* CsVF4 [P2/c]: r2SCAN+U B/G ratio 1.60, longitudinal speed of sound 4.08 km/s, shear-wave speed cs 2.39 km/s, average sound velocity 2.65 km/s, θD 309 K, minimum lattice thermal conductivity 0.76 W/(m·K)
* ZnGa2Se2S2 [C2]: r²SCAN B/G ratio 1.62, longitudinal speed of sound 4.42 km/s, shear-wave speed cs 2.57 km/s, average sound velocity 2.85 km/s, θD 300 K, minimum lattice thermal conductivity 0.67 W/(m·K)
* ZrCr2CP [Cmcm]: r²SCAN (remark: metallic, and in good metals electrons carry most of the heat) B/G ratio 1.87, longitudinal speed of sound 7.20 km/s, shear-wave speed cs 4.02 km/s, average sound velocity 4.48 km/s, θD 572 K, minimum lattice thermal conductivity 1.6 W/(m·K)
* C13H10BrNO2 [P-1]: r2SCAN+rVV10 B/G ratio 2.32, longitudinal speed of sound 3.33 km/s, shear-wave speed cs 1.74 km/s, average sound velocity 1.95 km/s, θD 267 K, minimum lattice thermal conductivity 0.80 W/(m·K)
* YHf2P3 [P-3m1]: r²SCAN (remark: metallic, and in good metals electrons carry most of the heat) B/G ratio 1.61, longitudinal speed of sound 5.52 km/s, shear-wave speed cs 3.22 km/s, average sound velocity 3.57 km/s, θD 397 K, minimum lattice thermal conductivity 0.93 W/(m·K)
* CsNaTe [P4/nmm]: r2SCAN+rVV10 B/G ratio 2.35, longitudinal speed of sound 2.63 km/s, shear-wave speed cs 1.37 km/s, average sound velocity 1.53 km/s, θD 134 K, minimum lattice thermal conductivity 0.26 W/(m·K)
* Pd2Pt2SeS3 [P-4m2]: r²SCAN B/G ratio 4.84, longitudinal speed of sound 4.28 km/s, shear-wave speed cs 1.72 km/s, average sound velocity 1.95 km/s, θD 216 K, minimum lattice thermal conductivity 0.59 W/(m·K)
* Ba2Zn2SbAsF2 [P4mm]: r²SCAN B/G ratio 2.02, longitudinal speed of sound 3.80 km/s, shear-wave speed cs 2.08 km/s, average sound velocity 2.32 km/s, θD 243 K, minimum lattice thermal conductivity 0.55 W/(m·K)
* CaTi4O9 [P4/n]: r²SCAN B/G ratio 0.91, longitudinal speed of sound 5.27 km/s, shear-wave speed cs 3.52 km/s, average sound velocity 3.85 km/s, θD 498 K, minimum lattice thermal conductivity 1.3 W/(m·K)
* Nb3Mo3B4 [Amm2]: r²SCAN (remark: metallic, and in good metals electrons carry most of the heat) B/G ratio 1.45, longitudinal speed of sound 8.02 km/s, shear-wave speed cs 4.80 km/s, average sound velocity 5.32 km/s, θD 691 K, minimum lattice thermal conductivity 1.9 W/(m·K)
* TaMnRh6 [P4/mmm]: r²SCAN (remark: metallic, and in good metals electrons carry most of the heat) B/G ratio 1.84, longitudinal speed of sound 5.86 km/s, shear-wave speed cs 3.29 km/s, average sound velocity 3.66 km/s, θD 451 K, minimum lattice thermal conductivity 1.2 W/(m·K)
* Co3CrSe4 [P-43m]: r²SCAN B/G ratio 1.51, longitudinal speed of sound 3.54 km/s, shear-wave speed cs 2.10 km/s, average sound velocity 2.32 km/s, θD 251 K, minimum lattice thermal conductivity 0.57 W/(m·K)
* trigonal TmH3: r²SCAN B/G ratio 1.40, longitudinal speed of sound 4.67 km/s, shear-wave speed cs 2.82 km/s, average sound velocity 3.12 km/s, θD 449 K, minimum lattice thermal conductivity 1.3 W/(m·K)
* SrCa2S3 [P-3m1]: r²SCAN B/G ratio 1.46, longitudinal speed of sound 6.11 km/s, shear-wave speed cs 3.66 km/s, average sound velocity 4.04 km/s, θD 414 K, minimum lattice thermal conductivity 0.88 W/(m·K)
* Y3MnAlS7 [P6_3]: r²SCAN B/G ratio 1.66, longitudinal speed of sound 5.46 km/s, shear-wave speed cs 3.16 km/s, average sound velocity 3.50 km/s, θD 379 K, minimum lattice thermal conductivity 0.87 W/(m·K)
* Ti4Zn3Al [Pmmm]: r²SCAN (remark: metallic, and in good metals electrons carry most of the heat) B/G ratio 1.70, longitudinal speed of sound 6.09 km/s, shear-wave speed cs 3.50 km/s, average sound velocity 3.89 km/s, θD 463 K, minimum lattice thermal conductivity 1.2 W/(m·K)
* Li2SrSiO4 [P3121]: r²SCAN B/G ratio 1.56, longitudinal speed of sound 7.07 km/s, shear-wave speed cs 4.16 km/s, average sound velocity 4.61 km/s, θD 612 K, minimum lattice thermal conductivity 1.7 W/(m·K)
* HfNbO4 [I4_1md]: r²SCAN B/G ratio 2.69, longitudinal speed of sound 6.77 km/s, shear-wave speed cs 3.37 km/s, average sound velocity 3.78 km/s, θD 488 K, minimum lattice thermal conductivity 1.4 W/(m·K)
* SrZn3Ti4O12 [Im-3]: r²SCAN B/G ratio 1.88, longitudinal speed of sound 8.39 km/s, shear-wave speed cs 4.68 km/s, average sound velocity 5.21 km/s, θD 710 K, minimum lattice thermal conductivity 2.1 W/(m·K)
* Sr6FeIr2O12 [C2/m]: r2SCAN+U (remark: metallic, and in good metals electrons carry most of the heat) B/G ratio 1.93, longitudinal speed of sound 5.96 km/s, shear-wave speed cs 3.30 km/s, average sound velocity 3.68 km/s, θD 456 K, minimum lattice thermal conductivity 1.2 W/(m·K)
* ZrPd3Au4 [Immm]: r²SCAN (remark: metallic, and in good metals electrons carry most of the heat) B/G ratio 3.34, longitudinal speed of sound 3.93 km/s, shear-wave speed cs 1.82 km/s, average sound velocity 2.05 km/s, θD 238 K, minimum lattice thermal conductivity 0.64 W/(m·K)
* Sc5Cu4In [P4/mmm]: r²SCAN (remark: metallic, and in good metals electrons carry most of the heat) B/G ratio 2.02, longitudinal speed of sound 5.24 km/s, shear-wave speed cs 2.86 km/s, average sound velocity 3.19 km/s, θD 362 K, minimum lattice thermal conductivity 0.89 W/(m·K)
* Sc4CPSe2 [P2/m]: r²SCAN (remark: metallic, and in good metals electrons carry most of the heat) B/G ratio 1.41, longitudinal speed of sound 6.85 km/s, shear-wave speed cs 4.13 km/s, average sound velocity 4.57 km/s, θD 519 K, minimum lattice thermal conductivity 1.2 W/(m·K)
* La4CuGa3 [P4/mmm]: r²SCAN (remark: metallic, and in good metals electrons carry most of the heat) B/G ratio 2.07, longitudinal speed of sound 3.72 km/s, shear-wave speed cs 2.02 km/s, average sound velocity 2.25 km/s, θD 226 K, minimum lattice thermal conductivity 0.49 W/(m·K)